According to r²SCAN+rVV10, cubic CdS [F-43m] (temperature: 300) has a lattice thermal conductivity in its best direction at 300 K by the Boltzmann equation in r2SCAN of 12.70 W/(m K), a mean lattice thermal conductivity with one isotope of each element at 300 K by the Boltzmann equation in r2SCAN of 13.36 W/(m K), a share of the heat-carrying phonons' scattering that is by four-phonon collisions at 300 K by the Boltzmann equation in r2SCAN of 35.3 %, a free path beyond which half of the heat is carried at 300 K by the Boltzmann equation in r2SCAN of 133.2 nm, a lattice thermal conductivity along a at 300 K by the Boltzmann equation in r2SCAN of 12.70 W/(m K) and a lattice thermal conductivity along b at 300 K by the Boltzmann equation in r2SCAN of 12.70 W/(m K). Measurements on CdS (greenockite, P63mc) find a thermal conductivity of 14 W/(m K) (in the basal plane).
At the r²SCAN level, Ba2 In1 Te5 Y1 [Cmc2₁] shows a lattice thermal conductivity in its best direction at 300 K by the Boltzmann equation in r2SCAN of 1.86 W/(m K).
According to r²SCAN, Sr3GeBr2 [Immm] has a lattice thermal conductivity in its best direction at 300 K by the Boltzmann equation in r2SCAN of 2.21 W/(m K).
According to r²SCAN, Lu6WO12 [R-3] has a lattice thermal conductivity in its best direction at 300 K by the Boltzmann equation in r2SCAN of 5.02 W/(m K).
According to r²SCAN+rVV10, Ca2 Ge3 O8 [C2/m] has a lattice thermal conductivity in its best direction at 300 K by the Boltzmann equation in r2SCAN of 11.37 W/(m K).
At the r²SCAN level, B1 Cu2 Ga1 S4 [I-4] shows a lattice thermal conductivity in its best direction at 300 K by the Boltzmann equation in r2SCAN of 7.14 W/(m K).
According to r²SCAN, Cu4 Ge1 O4 [P4₂/n] has a lattice thermal conductivity in its best direction at 300 K by the Boltzmann equation in r2SCAN of 2.35 W/(m K).
According to r²SCAN, K2 S2 Zn1 [Ibam] has a lattice thermal conductivity in its best direction at 300 K by the Boltzmann equation in r2SCAN of 2.33 W/(m K).
At the r²SCAN level, Au1 K3 S2 [R-3c] shows a lattice thermal conductivity in its best direction at 300 K by the Boltzmann equation in r2SCAN of 1.96 W/(m K) and a rise in the lattice thermal conductivity in r2SCAN at 300 K with one isotope of each element of 0.4 %.
At the r²SCAN level, In1 Mg2 O6 Sb1 [R3] shows a lattice thermal conductivity in its best direction at 300 K by the Boltzmann equation in r2SCAN of 12.30 W/(m K).
According to r²SCAN, K2PdAs2 [Cmcm] has a lattice thermal conductivity in its best direction at 300 K by the Boltzmann equation in r2SCAN of 1.01 W/(m K).
According to r²SCAN+rVV10, Ag2CdSnTe2Se2 [P1] (temperature: 300) has a lattice thermal conductivity in its best direction at 300 K by the Boltzmann equation in r2SCAN of 0.65 W/(m K), a mean lattice thermal conductivity with one isotope of each element at 300 K by the Boltzmann equation in r2SCAN of 0.62 W/(m K), a share of the heat-carrying phonons' scattering that is by four-phonon collisions at 300 K by the Boltzmann equation in r2SCAN of 34.7 %, a free path beyond which half of the heat is carried at 300 K by the Boltzmann equation in r2SCAN of 13.0 nm, a lattice thermal conductivity along a at 300 K by the Boltzmann equation in r2SCAN of 0.63 W/(m K) and a lattice thermal conductivity along b at 300 K by the Boltzmann equation in r2SCAN of 0.62 W/(m K).
According to r²SCAN, Mg6 O8 Si1 [Fm-3m] has a lattice thermal conductivity in its best direction at 300 K by the Boltzmann equation in r2SCAN of 17.00 W/(m K) and a rise in the lattice thermal conductivity in r2SCAN at 300 K with one isotope of each element of 3.3 %.
According to r²SCAN, Ca1 Nb2 O4 [Pbcm] has a lattice thermal conductivity in its best direction at 300 K by the Boltzmann equation in r2SCAN of 34.63 W/(m K).
According to r²SCAN, inverse Heusler Fe2CoSi [F-43m] (temperature: 300) (remark: without scattering by electrons or spins; metallic, and in good metals electrons carry most of the heat; the lattice part leaves out scattering by electrons, so may be too high) has a lattice thermal conductivity in its best direction at 300 K by the Boltzmann equation in r2SCAN of 31.61 W/(m K), a mean lattice thermal conductivity with one isotope of each element at 300 K by the Boltzmann equation in r2SCAN of 32.47 W/(m K), a lattice thermal conductivity along a at 300 K by the Boltzmann equation in r2SCAN of 31.61 W/(m K), a lattice thermal conductivity along b at 300 K by the Boltzmann equation in r2SCAN of 31.61 W/(m K) and a lattice thermal conductivity along c at 300 K by the Boltzmann equation in r2SCAN of 31.61 W/(m K).
According to r²SCAN, Hg2SiSe4 [I-42m] has a lattice thermal conductivity in its best direction at 300 K by the Boltzmann equation in r2SCAN of 0.68 W/(m K).
At the r²SCAN level, S1 Te1 Zn2 [I-42d] (temperature: 300) shows a lattice thermal conductivity in its best direction at 300 K by the Boltzmann equation in r2SCAN of 14.54 W/(m K), a mean lattice thermal conductivity with one isotope of each element at 300 K by the Boltzmann equation in r2SCAN of 15.26 W/(m K), a share of the heat-carrying phonons' scattering that is by four-phonon collisions at 300 K by the Boltzmann equation in r2SCAN of 18.9 %, a free path beyond which half of the heat is carried at 300 K by the Boltzmann equation in r2SCAN of 220.1 nm, a lattice thermal conductivity along a at 300 K by the Boltzmann equation in r2SCAN of 14.19 W/(m K) and a lattice thermal conductivity along b at 300 K by the Boltzmann equation in r2SCAN of 14.19 W/(m K).
At the r²SCAN+rVV10 level, RbV3O8 [P21/m] shows a lattice thermal conductivity in its best direction at 300 K by the Boltzmann equation in r2SCAN of 2.57 W/(m K).
According to r²SCAN, Ba1 Ga2 Se4 [Cccm] has a lattice thermal conductivity in its best direction at 300 K by the Boltzmann equation in r2SCAN of 4.07 W/(m K).
According to r²SCAN, Ge1 O8 Ti3 [C222] has a lattice thermal conductivity in its best direction at 300 K by the Boltzmann equation in r2SCAN of 12.90 W/(m K).
According to r²SCAN, La1 O9 Sb3 [Cmcm] has a lattice thermal conductivity in its best direction at 300 K by the Boltzmann equation in r2SCAN of 8.89 W/(m K).
According to r²SCAN+rVV10, GeSiTe3 [R-3] (temperature: 300) has a lattice thermal conductivity in its best direction at 300 K by the Boltzmann equation in r2SCAN of 1.07 W/(m K), a mean lattice thermal conductivity with one isotope of each element at 300 K by the Boltzmann equation in r2SCAN of 0.88 W/(m K), a share of the heat-carrying phonons' scattering that is by four-phonon collisions at 300 K by the Boltzmann equation in r2SCAN of 17.0 %, a free path beyond which half of the heat is carried at 300 K by the Boltzmann equation in r2SCAN of 15.3 nm, a lattice thermal conductivity along a at 300 K by the Boltzmann equation in r2SCAN of 1.07 W/(m K) and a lattice thermal conductivity along b at 300 K by the Boltzmann equation in r2SCAN of 1.07 W/(m K).
At the r²SCAN level, La1 O6 Ru1 Sr1 Zn1 [P2₁] (temperature: 300) (remark: without scattering by spins) shows a lattice thermal conductivity in its best direction at 300 K by the Boltzmann equation in r2SCAN of 3.33 W/(m K), a mean lattice thermal conductivity with one isotope of each element at 300 K by the Boltzmann equation in r2SCAN of 3.14 W/(m K), a lattice thermal conductivity along a at 300 K by the Boltzmann equation in r2SCAN of 3.33 W/(m K), a lattice thermal conductivity along b at 300 K by the Boltzmann equation in r2SCAN of 2.93 W/(m K) and a lattice thermal conductivity along c at 300 K by the Boltzmann equation in r2SCAN of 3.12 W/(m K).
According to r²SCAN, spinel MgAl₂S₄ has a lattice thermal conductivity in its best direction at 300 K by the Boltzmann equation in r2SCAN of 10.59 W/(m K).